[Boltzmann equation in PET-MAD, on a structure that the potential relaxed and DFT didn't] Y3ScO6 [Ia-3, no. 206], temperature: 300: MLIP-BTE fraction of phonon thermal conductivity arising from intermode tunneling at 300 K = 10 %, relative contribution of four-phonon processes to the scattering of heat-carrying modes at 300 K, from the Boltzmann transport equation with a machine-learned potential = 2 %, phonon mean free path at 50% cumulative lattice thermal conductivity at 300 K (BTE, machine-learning potential) = 64.5 nm
[HSE06] Ag3SeBr [P21/m, no. 11]: calculated minimum direct energy gap = 1.21 eV
[PBEsol] MnP-type rhodium silicide, wavelength: 800, thickness: 10: chroma √(a*² + b*²) = 4, solar absorptance αs (flat surface) = 55 %, visible light transmittance of a film 10 nm thick = 22 %, hyperbolic bandwidth = 0.19 eV, reflectance contrast between polarisations at 800 nm = 8 points
[linear response in PBEsol] C15 Laves phase BaPd2 [Fd-3m]: electron-phonon coupling constant λ = 0.11
[HSE06] Al3O3N [R-3m]: calculated minimum direct energy gap = 5.86 eV
[scattering in proportion to the density of states in r2SCAN with spin-orbit coupling] Ba2MgCl6 [Fm-3m], temperature: 600, doping: 21: Seebeck coefficient α with DOS-proportional scattering at an n-type doping level of 10²¹ cm⁻³ and 600 K = -25 μV/K, Seebeck coefficient α with DOS-proportional scattering at a p-type doping level of 10²¹ cm⁻³ and 600 K = 186 μV/K
[r2SCAN] Ti2CN [I41/amd, no. 141]: electrical resistivity at 300 K = 14.7 uOhm cm
[HSE06] LiSrBi [P-6m2, no. 187]: magnetization M = 0.00 μ_B/atom